1. decomposition of surface-bound SiClCH₃ to SiCH₃* and Cl* on Ru/Si-terminated CsCl-type RuSi (110): rev-vdW-DF2 TS Si···Cl distance (bond cleavage) 2.63 Å, absolute value of the transition-state imaginary frequency, frozen slab 55 cm-1, net adsorbate charge at the transition state from Bader analysis 0.10 e, ΔZPE‡ (forward) -0.02 eV
2. elementary step SiCl₂OCH(CH₂N(CH₃)₂)(CH₃)* → dmap* + SiCl₂* on NiSi(111) with Ni/Si termination, dmap: 1-dimethylamino-2-propoxide: harmonic transition-state theory on rev-vdW-DF2 (remark: this method missed its lab check on barriers) base-10 logarithm of the forward reaction rate constant in s⁻¹ at 200 °C 7.8, base-10 logarithm of the forward reaction rate constant in s⁻¹ at 300 °C 8.6, base-10 logarithm of the forward reaction rate constant in s⁻¹ at 400 °C 9.2, log₁₀(k_−1/s⁻¹), reverse step, per site with θ = 1 for each reacting adsorbate, T = 300 °C 5.9
3. isolated neutral Sn–Tl atom pair, spin treatment: unrestricted, state: lowest found: scalar-relativistic r²SCAN ⟨S²⟩ at 0.9 Å 0.75, ⟨S²⟩ at 1 Å 0.75, ⟨S²⟩ at 1.1 Å 0.76, ⟨S²⟩ at 1.2 Å 0.76, ⟨S²⟩ at 1.3 Å 0.76, ⟨S²⟩ at 1.4 Å 0.76
4. the reaction NH2* → NH* + H* on Cu(111): rev-vdW-DF2 (remark: not checked against measurements) ΔE_rxn (species adsorbed separately) 0.41 eV
5. isolated neutral O–F atom pair, energy: CM frame, scattering: classical, potential: repulsive part, state: lowest found: scalar-relativistic LDA (remark: not checked against measurements; the basis may hold a barely bound electron too tightly) elastic momentum-transfer cross section Q_m at 100 eV 1.30 Å², elastic momentum-transfer cross section Q_m at 300 eV 0.743 Å², elastic momentum-transfer cross section Q_m at 1000 eV 0.322 Å², elastic momentum-transfer cross section Q_m at 3000 eV 0.113 Å²
6. transition state of the gas-phase protolysis MoCp(CO)2(NO) + CH3OH → Mo(CH3O)(CO)2(NO) + CpH, on the S = 0 spin surface: ωB97X-D3(BJ) breaking Mo–C bond length 2.49 Å, Mayer bond index of the breaking Mo···C bond 0.82, breaking H–O bond length 1.29 Å, Mayer bond index of the breaking H···O bond 0.33, r(Mo–O) for the bond being formed 2.06 Å, Mayer bond index for the forming Mo-O bond 0.44
7. Mo/o-Hf₀.₅Zr₀.₅O₂/Mo stack in short circuit ((001)-oriented Pca2_1 film, (110)-oriented metal), 10 cation planes thick, ordered alloy, bcc Mo strained to fit the film, abrupt single-domain model, polarization counted from cubic fluorite, planes counted from the interface that the polarization points away from: r²SCAN+rVV10 (remark: not checked against measurements) g(E_F) for cation layer 1 0.097 per eV per cation, g(E_F) for cation layer 2 0.0057 per eV per cation, g(E_F) for cation layer 3 0.00031 per eV per cation, g(E_F) for cation layer 4 2.3e-05 per eV per cation, g(E_F) for cation layer 5 2e-06 per eV per cation, g(E_F) for cation layer 6 3.7e-06 per eV per cation
8. polar orthorhombic (Pca21) ZrO2 with Mg on 3.12% of the cation sites and compensating vacancies on 1.56% of the O sites, (111) film at +1% biaxial strain, one quasi-random Zr31MgO63 cell, uniform polarization reversal through the tetragonal structure: HSE06 on r²SCAN+rVV10 geometries (remark: not checked against measurements) ferroelectric switching energy barrier 26.4 meV per formula unit
9. beta-gallium oxide, W(Ga), charge +2, spin 1/2, on the Ga site with 6 O at a mean 2.00 Å, about Cs symmetry, nucleus: Ga with 4 O at 1.81 to 1.93 Å, 3.4 Å from the atom with the most spin: DD-PBE0 on HSE06 geometries ⁶⁹Ga quadrupole coupling constant 33.3 MHz, local spin population from Voronoi analysis 0.000 electrons
10. a-C:H with 36 at.% H (modeled as C₉₆H₅₄), reaction C=C + H2O → C(OH)-CH of one molecule with one C=C bond, at one 1.35 Å bond picked for a low transition state, with the attacked C bonded to 3 C, and the double bond's other C to 3 C at angles of 109° and 115° to the bond: PBE0-D3(BJ) on r²SCAN+rVV10 geometries (remark: the same calculation in r2SCAN+rVV10 missed its lab check on reaction energies; the glass is a bond-switching model) reaction energy relative to the gas-phase molecule and the pristine glass (negative = exothermic) 0.21 eV
11. SiCl3N(C(CH3)(NCH3))(CH3) adsorbed on Si-terminated MnP-type RhSi(011) (axes b < a < c): r²SCAN+rVV10//rev-vdW-DF2 (remark: the same calculation in rev-vdW-DF2 missed its lab check; a lower, chelated state may have been missed) E_ad (negative = bound) -1.54 eV, ΔE_f (references: CH₄(g), NH₃(g), SiH₄(g), HCl(g), H₂(g)) 0.39 eV
12. gas-phase reaction Co(acac)3 → Co(acac)2 + acac, acac: acetylacetonato: a collision-limit estimate on PBE0-D3(BJ) (remark: not checked against measurements; the functionals disagree widely) upper limit of log10 k∞ (k∞ in s⁻¹) at 200 °C 6.4, upper limit of log10 k∞ (k∞ in s⁻¹) at 300 °C 9.4, upper limit of log10 k∞ (k∞ in s⁻¹) at 400 °C 11.5
13. gas-phase reaction Mo(acac)3 + NH3 → Mo(NH2)(acac)2 + Hacac, acac: acetylacetonato: transition-state theory on r²SCAN-D4//PBE0-D3(BJ) (remark: not checked against measurements; the saddle lies below the separated products; the barrier from the reactants' complex may be much higher) log10 of the rate per molecule in s⁻¹ at a co-reactant partial pressure of 100 Pa and 200 °C -12.2, log10 of the rate per molecule in s⁻¹ at a co-reactant partial pressure of 100 Pa and 300 °C -9.6, log10 of the rate per molecule in s⁻¹ at a co-reactant partial pressure of 100 Pa and 400 °C -7.7
14. missing oxygen atom in an amorphous InGaZnO₄ network quenched at 270 K/ps, number of atoms: 168, sample index: 7, Fermi level: CBM, reference: ½O₂: HSE06 (remark: a learned potential made the glass; not checked against measurements) formation energy at the most stable site in charge state 0 2.52 eV
15. a-In-Zn-O (cation ratio In:Zn = 1:1), In atom (bonded to 6 O; 2.67 Å from the defect) at interstitial H (charge -1; as a hydroxyl; nearest metals In at 2.3 Å, In at 2.7 Å, Zn at 2.8 Å, In at 2.8 Å and Zn at 3.0 Å): r2SCAN (remark: such values missed their lab check, which had only other elements; a learned potential made the glass; it may ionize in a larger cell; metals trap two of the electrons, and in HSE06 such forms are almost never as stable as charge +1; includes a lasting rearrangement of the glass) ¹¹⁵In C_Q -108 MHz, electric field gradient asymmetry parameter 0.80
16. a-In-Ga-O (cation ratio In:Ga = 3:1), In atom (bonded to 5 O; 3.19 Å from the defect) at an O vacancy (charge +2; the missing O was bonded to 2 In and 1 Ga; nearest metals In at 2.4 Å, In at 2.5 Å, Ga at 3.0 Å, In at 3.2 Å and Ga at 3.4 Å): LAK on r²SCAN geometries (remark: such values missed their lab check, which had only other elements; a learned potential made the glass) ¹¹⁵In C_Q 230 MHz